Calculated properties

Within r²SCAN, Ba4TiRu3O12 (space group R-3m, no. 166) is found to have a lattice parameter a of 5.732 Å and a c-axis lattice parameter of 28.39 Å.